Calculated properties

Ge self-diffusion along the Σ9 (221)[1-10] symmetric tilt grain boundary in diamond-cubic Ge, in the 0 charge state / HSE06 (remark: not checked against measurements) / migration barrier of the Ge vacancy (along [1-10]) 0.44 eV / migration barrier of the Ge vacancy (along [11-4]) 0.70 eV / migration barrier of the Ge self-interstitial (along [1-10]) 0.51 eV / migration barrier of the Ge self-interstitial (along [11-4]) 1.18 eV